- the gas-phase dissociative ionization e⁻ + ScO(OH) → ScO + OH⁺ + 2 e⁻: ωB97M-V//ωB97X-D3(BJ) (remark: not checked against measurements) thermodynamic threshold (T = 0 K) 17.76 eV
- gas-phase dissociative ionization e⁻ + HfCl2(OEt) → HfCl2 + OEt⁺ (rearranged) + 2 e⁻: ωB97M-V//ωB97X-D3(BJ) (remark: not checked against measurements) thermodynamic threshold (T = 0 K) 11.35 eV
- reaction PtOCl₂(g) + e⁻ → PtOCl(g) + Cl⁻(g): PBE0-D3(BJ)//ωB97X-D3(BJ) (remark: not checked against measurements; a ground state's spin is unsure) thermodynamic threshold (T = 0 K) -1.30 eV
- gas-phase dissociative ionization e⁻ + Mo(NtBu)2(NH2) → Mo(NtBu)(NH2) + NtBu⁺ (rearranged) + 2 e⁻: r2SCAN-D4//ωB97X-D3(BJ) (remark: not checked against measurements) thermodynamic threshold (T = 0 K) 10.61 eV
- the gas-phase dissociative electron attachment e⁻ + InEt2Cl → InEt2⁻ + Cl: PBE0-D3(BJ)//ωB97X-D3(BJ) (remark: not checked against measurements) thermodynamic threshold (T = 0 K) 3.11 eV
- reaction C₂H(g) + e⁻ → CH⁺(g) + C⁻(g) + e⁻, parent molecule: ethynyl radical: B2GP-PLYP-D3(BJ)//ωB97X-D3(BJ) (remark: not checked against measurements) thermodynamic threshold (T = 0 K) 17.09 eV
- gas-phase dissociative electron attachment e⁻ + SiMe3(OAc) → SiMe3 + OAc⁻: r2SCAN-D4//ωB97X-D3(BJ) (remark: not checked against measurements) thermodynamic threshold (T = 0 K) 1.93 eV
- gas-phase dissociative electron attachment e⁻ + InMe2F → InMeF + CH3⁻: B2GP-PLYP-D3(BJ)//ωB97X-D3(BJ) (remark: not checked against measurements) thermodynamic threshold (T = 0 K) 2.63 eV
- gas-phase dissociative ionization e⁻ + Hdmap → dmap⁺ (rearranged) + H + 2 e⁻, parent molecule: 1-dimethylamino-2-propanol, dmap: 1-dimethylamino-2-propoxyl radical: CCSD(T)//ωB97X-D3(BJ) thermodynamic threshold (T = 0 K) 9.21 eV
- the gas-phase dissociative ionization e⁻ + Sb(SH) → Sb + SH⁺ + 2 e⁻: PBE0-D3(BJ)//ωB97X-D3(BJ) (remark: not checked against measurements) thermodynamic threshold (T = 0 K) 12.80 eV
- reaction MoCl₃Br₂(g) + e⁻ → MoCl₃Br(g) + Br⁻(g): r2SCAN-D4//ωB97X-D3(BJ) (remark: not checked against measurements) thermodynamic threshold (T = 0 K) -1.85 eV
- the gas-phase dissociative electron attachment e⁻ + C5Me5 → C10H14⁻ (SMILES C=C1C(C)=C(C)C(C)=C1C) + H, parent molecule: pentamethylcyclopentadienyl radical: B2GP-PLYP-D3(BJ)//ωB97X-D3(BJ) (remark: not checked against measurements) thermodynamic threshold (T = 0 K) 1.93 eV
- gas-phase dissociative electron attachment e⁻ + BH(OMe) → BH⁻ + OCH3: PBE0-D3(BJ)//ωB97X-D3(BJ) (remark: not checked against measurements) thermodynamic threshold (T = 0 K) 4.88 eV
- gas-phase dissociative ionization e⁻ + Mn(MeCp) → Mn⁺ + MeCp + 2 e⁻: r2SCAN-D4//ωB97X-D3(BJ) (remark: not checked against measurements) thermodynamic threshold (T = 0 K) 9.70 eV
- dissociative electron attachment to gas-phase NbF₅ yielding NbF₄⁻ + F: B2GP-PLYP-D3(BJ)//ωB97X-D3(BJ) (remark: not checked against measurements) thermodynamic threshold (T = 0 K) 3.72 eV
- dissociative ionization of gaseous AsCl₂ into AsCl + Cl⁺ + 2 e⁻ by electron impact: ωB97M-V//ωB97X-D3(BJ) (remark: not checked against measurements) thermodynamic threshold (T = 0 K) 16.16 eV